Computed values

compound & symmetry & method & result & measured \\
\hline
ZnHoCsTe$_{3}$ & Cmcm & PBE & density 5.52 g/cm³; energy above competing phases -26 meV/atom & density = 5.847 g/cm³ (orthorhombic, 153 K, calculated from X-ray cell) \\
BiAgO$_{2}$ & P2$_{1}$/m & r2SCAN & density 8.09 g/cm³; cohesive energy 3.56 eV/atom & - \\
K5Fe3Cl12 & Fmm2 & r2SCAN+U+rVV10 & density 2.40 g/cm³; energy above competing phases 32 meV/atom & - \\
In$_{2}$MgTe$_{4}$ & I-42m & rev-vdW-DF2 & density 5.12 g/cm³; energy above competing phases -12 meV/atom & density = 5.39 g/cm³ (β-Cu2HgI4 type) \\
Mn$_{2}$La$_{3}$Si$_{2}$H$_{4}$ & I4/mmm & r2SCAN & density 5.27 g/cm³; energy above competing phases 4 meV/atom; cohesive energy 4.07 eV/atom; states at Fermi level 0.30 per eV per atom & - \\
AcCdInO4 & Pnma & r2SCAN & density 8.20 g/cm³; energy above competing phases 90 meV/atom; cohesive energy 4.88 eV/atom & - \\
InAg$_{3}$Tl$_{2}$Te$_{4}$ & P-3m1 & r2SCAN+rVV10 & density 7.47 g/cm³; energy above competing phases 41 meV/atom; cohesive energy 2.94 eV/atom; states at Fermi level 0.02 per eV per atom & - \\
MnCu$_{2}$O$_{3}$ & Cm & r2SCAN+U & density 5.60 g/cm³; energy above competing phases 29 meV/atom & - \\
CoNiF$_{6}$ & P2$_{1}$/c & r2SCAN+U & density 4.27 g/cm³; energy above competing phases 17 meV/atom & - \\
Re$_{2}$TaB$_{6}$ & Cmcm & PBE & density 11.97 g/cm³; energy above competing phases 91 meV/atom; cohesive energy 7.23 eV/atom; states at Fermi level 0.26 per eV per atom & - \\
Bi$_{5}$Mg$_{4}$Li$_{7}$ & I-4 & r2SCAN & density 5.08 g/cm³; energy above competing phases 7 meV/atom; cohesive energy 2.39 eV/atom & - \\
NiBeSi & Pnma & r2SCAN & density 5.24 g/cm³; cohesive energy 4.66 eV/atom; states at Fermi level 0.14 per eV per atom & - \\
AuCs$_{2}$O & Pnnm & r2SCAN & density 6.53 g/cm³; energy above competing phases 66 meV/atom; cohesive energy 2.79 eV/atom & - \\
glaserite-type V$_{2}$ScK$_{3}$O$_{8}$ & - & r2SCAN+rVV10 & density 3.12 g/cm³; energy above competing phases -34 meV/atom; cohesive energy 5.65 eV/atom & - \\
Be$_{2}$Fe$_{2}$Y & I4/mmm & r2SCAN & density 5.26 g/cm³; energy above competing phases 138 meV/atom; cohesive energy 4.22 eV/atom; states at Fermi level 0.55 per eV per atom & - \\
CoCuO$_{3}$ & R-3 & r2SCAN+rVV10 & density 6.39 g/cm³; cohesive energy 4.57 eV/atom & - \\
spinel MgY$_{2}$Se$_{4}$ & - & r2SCAN+rVV10 & density 4.42 g/cm³; energy above competing phases 7 meV/atom; cohesive energy 5.02 eV/atom & - \\
BaNaTeF & P4/nmm & r2SCAN+rVV10 & density 4.70 g/cm³; energy above competing phases 22 meV/atom; cohesive energy 4.21 eV/atom & - \\
CoMnB & P-62m & PBE & density 7.40 g/cm³; energy above competing phases 21 meV/atom; cohesive energy 5.37 eV/atom; states at Fermi level 0.42 per eV per atom & - \\
Ti2Ni9Sn & R-3m & r2SCAN & density 8.72 g/cm³; energy above competing phases 38 meV/atom; cohesive energy 4.86 eV/atom; states at Fermi level 0.27 per eV per atom & - \\
rock-salt GdAs & - & r2SCAN+rVV10 & density 7.66 g/cm³; cohesive energy 5.44 eV/atom; states at Fermi level 0.082 per eV per atom & - \\
FeNi$_{4}$Li$_{3}$O$_{8}$ & P-1 & r2SCAN+U & density 5.19 g/cm³; energy above competing phases 16 meV/atom & - \\
NbNS & Pmmn & r2SCAN+rVV10 & density 4.45 g/cm³; cohesive energy 5.94 eV/atom & - \\
RaAg$_{2}$GeS$_{4}$ & I-42m & r2SCAN & density 5.45 g/cm³; energy above competing phases -28 meV/atom; cohesive energy 3.77 eV/atom & - \\
BaSnS2 & P21/c & r2SCAN+rVV10 & density 4.61 g/cm³; energy above competing phases -15 meV/atom; cohesive energy 4.49 eV/atom & density = 4.6298 g/cm³ (monoclinic, from X-ray cell) \\
ReO$_{2}$ & P2$_{1}$/c & r2SCAN & density 11.53 g/cm³; cohesive energy 5.96 eV/atom; states at Fermi level 0.397 per eV per atom & ReO2 (phase not stated): density = 11.4 g/cm³ (298 K) \\
Sc3UZrS5 & R3m & r2SCAN+rVV10 & density 5.67 g/cm³; energy above competing phases 68 meV/atom; cohesive energy 5.96 eV/atom; states at Fermi level 0.62 per eV per atom & - \\
BeLiN & Pnma & r2SCAN+rVV10 & density 2.42 g/cm³; energy above competing phases 88 meV/atom; cohesive energy 4.37 eV/atom & - \\
AlRbSb$_{2}$ & Pna2$_{1}$ & r2SCAN+rVV10 & density 4.09 g/cm³; energy above competing phases 8 meV/atom; cohesive energy 2.96 eV/atom & - \\
ThBi$_{2}$SbO$_{4}$F$_{5}$ & P2$_{1}$/m & r2SCAN & density 7.76 g/cm³; energy above competing phases 53 meV/atom; cohesive energy 4.86 eV/atom & - \\
ReO3-type AlF$_{3}$ & - & r2SCAN & density 2.99 g/cm³; energy above competing phases 9 meV/atom & AlF3 (R-3c): density = 3.07 g/cm³ (288 to 298 K) \\
Rh4Pt4Sb & I4/mmm & r2SCAN & density 16.16 g/cm³; energy above competing phases 34 meV/atom; cohesive energy 5.33 eV/atom; states at Fermi level 0.96 per eV per atom & - \\